First-principles data

When orthorhombic bismuth trisulfide is calculated with r2SCAN+rVV10, the barrier to sliding is 7.10 meV/Å² and the barrier to sliding, at the harder gap if there are two is 7.10 meV/Å².

When Li32Ta31MoO64 (Cm) is calculated with DFT-r2SCAN, the density is 9.51 g/cm³, the energy above competing phases is 21 meV/atom and the cohesive energy is 6.35 eV/atom.